Computed values

Within LAK + defect scattering theory, Ni on Al's site in CuAl2 [I4/mcm] (remark: not checked against measurements) is found to have a direction-averaged residual resistivity per atomic percent in the dilute limit of 6.38 μΩ cm per at.%.

gaseous HfF4(NHMe2) (name: (dimethylamine)tetrafluorohafnium) was studied in binary-encounter-Bethe (BEB) theory on Hartree-Fock orbitals with an ωB97M-V threshold (remark: not checked against measurements; Hartree-Fock's electronic state may differ from DFT's), where its rate coefficient for ionization by electron impact (Maxwell–Boltzmann distribution, k_BT_e = 2 eV) equals 6.3e-17 m³/s, its rate coefficient for ionization by electron impact (Maxwell–Boltzmann distribution, k_BT_e = 3 eV) equals 8.1e-16 m³/s, its rate coefficient for ionization by electron impact (Maxwell–Boltzmann distribution, k_BT_e = 5 eV) equals 8.3e-15 m³/s and its rate coefficient for ionization by electron impact (Maxwell–Boltzmann distribution, k_BT_e = 10 eV) equals 6.2e-14 m³/s.

Within DD-RSH-CAM, Ca on Si's site in α-Si3N4 [P31c] (on the 6c site with 4 N neighbours at a mean 1.74 Å) is found to have a Ca–N nearest-neighbour bond length for charge +4 of 2.31 Å, a Ca dopant offset from the lattice site at q = +4 of 1.94 Å, a Ca–N nearest-neighbour bond length for charge 0 of 2.30 Å, a Ca dopant offset from the lattice site at q = 0 of 2.13 Å, a Ca–N nearest-neighbour bond length for charge -1 of 2.25 Å and a Ca dopant offset from the lattice site at q = -1 of 1.98 Å.

the gas-phase dissociative electron attachment e⁻ + C6H5Br → C6H4Br (SMILES Brc1[c]cccc1) + H⁻ (parent molecule: bromobenzene) was studied in PBE0-D3(BJ)//ωB97X-D3(BJ) (remark: not checked against measurements), where its 0 K thermochemical limit for the reaction equals 4.13 eV.

Within transition-state theory on RPBE//r²SCAN+rVV10, the reaction O-SiH3* + H2O → O-SiH2(OH)* + H2 (co-reactant's ligand exchange; following O-H* + SiH3(NiPr2) → O-SiH3* + HNiPr2; the grafted Si is bonded to one O of the surface) on amorphous InGaZnO4 with 6.9 OH per nm² (1.16 nm² cell) (remark: r2SCAN+rVV10 missed its lab check on barriers; a higher saddle may lie on the way; one patch of a glass that a learned potential made; the barrier may be largely the molecule's release from another site) is found to have a common logarithm of the barrier-crossing frequency per free site, in s⁻¹, from the gas at 1 Torr and 100 °C of -13.4, a common logarithm of the barrier-crossing frequency per free site, in s⁻¹, from the gas at 1 Torr and 200 °C of -10.5, a common logarithm of the barrier-crossing frequency per free site, in s⁻¹, from the gas at 1 Torr and 300 °C of -8.7 and a common logarithm of the barrier-crossing frequency per free site, in s⁻¹, from the gas at 1 Torr and 400 °C of -7.4.

Within transition-state theory on r²SCAN+rVV10, butanoic acid adsorbed on clean Ru(0001) surface (1.01 nm² cell) is found to have a kB T² d ln k_des/dT for molecular desorption at 250 °C of 1.21 eV, a log10(ν_des / s⁻¹) for desorption of the intact molecule at 250 °C of 17.3, a log10 of the rate constant for non-dissociative desorption in s⁻¹ at 150 °C of 2.9, a log10 of the rate constant for non-dissociative desorption in s⁻¹ at 250 °C of 5.7, a log10 of the rate constant for non-dissociative desorption in s⁻¹ at 350 °C of 7.5 and a log10 of the rate constant for non-dissociative desorption in s⁻¹ at 450 °C of 8.9.

a 5-layer stack of WSe2 in AbA BaB AcA BaB AbA stacking (sites lettered from the bottom, anions in capitals) was studied in HSE06 on r²SCAN+rVV10 geometries (remark: not checked against measurements), where its theoretical electronic band gap equals 1.63 eV.

GaEt3 adsorbed on Si(111), with one CH3 on each top Si atom (coverage 0.87 per nm², intact) was studied in RPBE-D3//r²SCAN+rVV10 (remark: not checked against measurements), where its adsorbate binding energy Eb (more negative = stronger binding) equals -0.55 eV.